## rock-salt InN [#225], (110) slab, 11.5 Å thick film
r²SCAN results
WF: 4.54 eV

## tetragonal AuTl2 [#140], (101) slab, 9.1 Å thick film
optB88-vdW results
WF: 3.66 eV

## monoclinic MgAl5 [#12], (010) slab, 8.8 Å thick film
PBE+D3 results
WF: 3.66 eV

## trigonal GaAl3As4 [#164], (11-20) slab, 9.3 Å thick film
PBEsol results
WF: 5.25 eV